First-principles data

formula; system; functional; remark; base-10 logarithm of the per-site net rate in s⁻¹ at 250 °C, assuming no competing reactions; base-10 logarithm of the per-site net rate in s⁻¹ at 400 °C, assuming no competing reactions; base-10 logarithm of the per-site net rate in s⁻¹ at 550 °C, assuming no competing reactions
clean W(110) surface; "reaction [S]* + SiH2I2 → I* + [S]SiH2I* at a full inhibitor layer of butanethiol (bound by BuSH → C4H9* + S* + ½ H2; 2.7 per nm²), 1.48 nm² cell, gas at 10 Pa"; transition-state theory on rev-vdW-DF2//r2SCAN+rVV10; "not checked against measurements; the product can fall back, so it assumes a further step that takes 1 s; with estimated vibrations"; -10.9; -11.5; -11.8